Computed values

Calculations on an Mg atom dissolved interstitially in amorphous AlN (mean over the most stable site of each cell) with DD-PBE0 on r²SCAN geometries (remark: not checked against measurements; a learned potential made the glass; a charge between them is left out, as it didn't stay on the guest) yield a (0/+2) level relative to the valence band maximum of 2.62 eV.

Calculations on the H2O/2OH defect from one additional water molecule in amorphous In-Ga-Zn-O (cation composition 1:1:2) (sites beside voids, averaged) with r²SCAN (remark: a learned potential made the glass; not checked against measurements, and a related check on crystals missed) yield an energy of two hydroxyls relative to the intact molecule of -0.56 eV.

With LAK on r²SCAN geometries, we obtain for a Zn atom (with a share of the trapped electrons; neighbours O at 1.94 and 1.99 Å; nearest metal Ga at 2.46 Å; 3.83 Å from the defect) at interstitial H (charge -1; as a hydroxyl; nearest metals Zn at 2.7 Å, In at 2.7 Å, Ga at 3.0 Å, Ga at 3.1 Å and In at 3.2 Å) in amorphous InGaZnO4 with a low mass density of 5.24 g cm⁻³ (remark: such values missed their lab check; a learned potential made the glass; metals trap two of the electrons, and in HSE06 such forms are almost never as stable as charge +1; includes a lasting rearrangement of the glass) a ⁶⁷Zn C_Q of 42.4 MHz and a η_Q of 0.20.

Calculations on solid Hf(C5Me5)(C9H13N2)(Me)2 (C9H13N2 has SMILES CC(C)(C)N=Cc1ccc[n-]1) (molecular crystal, sp. gr. P21/c, Z(primitive) = 4) with rev-vdW-DF2 (remark: this method missed its lab check on differences between like compounds; this functional's sublimation energies depend on the pseudopotentials) yield a static sublimation energy without vibrational contributions of 136.4 kJ/mol, a latent heat of sublimation at 298 K, estimated by subtracting 2RT from the static energy of 131.5 kJ/mol, a cohesive energy of the crystal relative to unrelaxed molecules of 139.6 kJ/mol and a molecular relaxation energy (gas-phase minimum minus isolated molecule at its crystal geometry) of -3.2 kJ/mol.